| formula | space group | case | functional | remark | result |
|---|---|---|---|---|---|
| α-uranyl hydroxide | - | p-type carriers | r2SCAN + spin-orbit coupling | - | maximum power factor divided by relaxation time at 300 K 7.7 ×10¹⁰ W/(m K² s); maximum power factor divided by relaxation time at 600 K 24 ×10¹⁰ W/(m K² s); maximum power factor divided by relaxation time at 900 K 36 ×10¹⁰ W/(m K² s) |
| tetragonal Zr₂RuPdSb₂ | I-42d | n-type conduction | HSE06 + spin-orbit coupling | - | maximum power factor divided by relaxation time at 300 K 6.6 ×10¹⁰ W/(m K² s); maximum power factor divided by relaxation time at 600 K 18 ×10¹⁰ W/(m K² s); maximum power factor divided by relaxation time at 900 K 32 ×10¹⁰ W/(m K² s) |
| Ca2AuN | Cmcm | electrons | r2SCAN + spin-orbit coupling | The undoped crystal's own electrons and holes change the coefficient by 10 μV/K or more up to 10²⁰ per cm³ at 300 K, up to 10²⁰ at 600 K and up to 10²⁰ at 900 K, and the second set's often at heavier doping and lower temperature too. Those values, of which some even have their sign reversed, hang on the overlap, and on giving electrons and holes the same relaxation time. r2SCAN can close a real gap. HSE06 gives these bands no gap | maximum power factor divided by relaxation time at 300 K 17 ×10¹⁰ W/(m K² s); maximum power factor divided by relaxation time at 600 K 31 ×10¹⁰ W/(m K² s); maximum power factor divided by relaxation time at 900 K 34 ×10¹⁰ W/(m K² s) |
| PbSb2O6-type strontium metaantimonate | P-31m | n-type conduction | r2SCAN + spin-orbit coupling | - | maximum power factor divided by relaxation time at 300 K 2.7 ×10¹⁰ W/(m K² s); maximum power factor divided by relaxation time at 600 K 7.5 ×10¹⁰ W/(m K² s); maximum power factor divided by relaxation time at 900 K 13 ×10¹⁰ W/(m K² s) |
| rhombohedral Sr₇Zr(BO₃)₆ | R-3 | n-type conduction | r2SCAN + spin-orbit coupling | - | maximum power factor divided by relaxation time at 300 K 2.9 ×10¹⁰ W/(m K² s); maximum power factor divided by relaxation time at 600 K 3.4 ×10¹⁰ W/(m K² s); maximum power factor divided by relaxation time at 900 K 3.0 ×10¹⁰ W/(m K² s) |
| HgP2 | R3m | electrons | r2SCAN + spin-orbit coupling | The undoped crystal's own electrons and holes change the coefficient by 10 μV/K or more up to 10¹⁸ per cm³ at 600 K and up to 10¹⁹ at 900 K, and the second set's often at heavier doping and lower temperature too. Those values hang on the gap, and on giving electrons and holes the same relaxation time. r2SCAN usually makes a gap too narrow. HSE06 gives these bands a gap of 0.66 eV | maximum S²σ/τ at 300 K for abs(S) ≥ 100 μV/K 26 ×10¹⁰ W/(m K² s) |
| orthorhombic MgGaRhO₄ | Imma | n-type conduction | HSE06 + spin-orbit coupling | - | maximum power factor divided by relaxation time at 300 K 9.9 ×10¹⁰ W/(m K² s); maximum power factor divided by relaxation time at 600 K 31 ×10¹⁰ W/(m K² s); maximum power factor divided by relaxation time at 900 K 55 ×10¹⁰ W/(m K² s) |
| orthorhombic AuAlTe₂ | Pccm | p-type carriers | HSE06 + spin-orbit coupling | - | maximum power factor divided by relaxation time at 300 K 6.5 ×10¹⁰ W/(m K² s); maximum power factor divided by relaxation time at 600 K 18 ×10¹⁰ W/(m K² s); maximum power factor divided by relaxation time at 900 K 31 ×10¹⁰ W/(m K² s) |
| monoclinic Be₂Ge₂As₃P | C2 | n-type conduction | HSE06 + spin-orbit coupling | - | maximum power factor divided by relaxation time at 300 K 7.1 ×10¹⁰ W/(m K² s); maximum power factor divided by relaxation time at 600 K 32 ×10¹⁰ W/(m K² s); maximum power factor divided by relaxation time at 900 K 72 ×10¹⁰ W/(m K² s) |
| 2H delafossite silver indium oxide | - | n-type conduction | r2SCAN + spin-orbit coupling | The undoped crystal's own electrons and holes change the coefficient by 10 μV/K or more up to 10¹⁹ per cm³ at 900 K, and the second set's often at heavier doping and lower temperature too. Those values hang on the gap, and on giving electrons and holes the same relaxation time. r2SCAN usually makes a gap too narrow. HSE06 gives these bands a gap of 1.64 eV | maximum power factor divided by relaxation time at 300 K 2.4 ×10¹⁰ W/(m K² s); maximum power factor divided by relaxation time at 600 K 6.6 ×10¹⁰ W/(m K² s); maximum power factor divided by relaxation time at 900 K 12 ×10¹⁰ W/(m K² s) |
| trigonal Ca₃TeS₂ | P-3m1 | n-type conduction | HSE06 + spin-orbit coupling | - | maximum power factor divided by relaxation time at 300 K 10 ×10¹⁰ W/(m K² s); maximum power factor divided by relaxation time at 600 K 28 ×10¹⁰ W/(m K² s); maximum power factor divided by relaxation time at 900 K 51 ×10¹⁰ W/(m K² s) |
| orthorhombic LiMgVO₄ | Cmcm | n-type conduction | r2SCAN + spin-orbit coupling | The electrons are so heavy that they may hop rather than move in bands, which the calculation assumes | maximum power factor divided by relaxation time at 300 K 9.1 ×10¹⁰ W/(m K² s); maximum power factor divided by relaxation time at 600 K 17 ×10¹⁰ W/(m K² s); maximum power factor divided by relaxation time at 900 K 17 ×10¹⁰ W/(m K² s) |
| MgSiO3 post-perovskite | Cmcm | electrons | HSE06 + spin-orbit coupling | - | maximum power factor divided by relaxation time at 300 K 2.7 ×10¹⁰ W/(m K² s); maximum power factor divided by relaxation time at 600 K 7.4 ×10¹⁰ W/(m K² s); maximum power factor divided by relaxation time at 900 K 13 ×10¹⁰ W/(m K² s) |
| orthorhombic ZnBeS₂ | Pmn2₁ | n-type conduction | r2SCAN + spin-orbit coupling | - | maximum power factor divided by relaxation time at 300 K 6.4 ×10¹⁰ W/(m K² s); maximum power factor divided by relaxation time at 600 K 21 ×10¹⁰ W/(m K² s); maximum power factor divided by relaxation time at 900 K 42 ×10¹⁰ W/(m K² s) |
| tetragonal ZnBeSi₂N₄ | I-4 | n-type conduction | r2SCAN + spin-orbit coupling | - | maximum S²σ/τ at 300 K for abs(S) ≥ 100 μV/K 3.0 ×10¹⁰ W/(m K² s); maximum S²σ/τ at 600 K for abs(S) ≥ 100 μV/K 8.3 ×10¹⁰ W/(m K² s); maximum S²σ/τ at 900 K for abs(S) ≥ 100 μV/K 24 ×10¹⁰ W/(m K² s) |
| CdZn2Se3 | Cc | holes | HSE06 + spin-orbit coupling | - | maximum power factor divided by relaxation time at 300 K 6.6 ×10¹⁰ W/(m K² s); maximum power factor divided by relaxation time at 600 K 23 ×10¹⁰ W/(m K² s); maximum power factor divided by relaxation time at 900 K 44 ×10¹⁰ W/(m K² s) |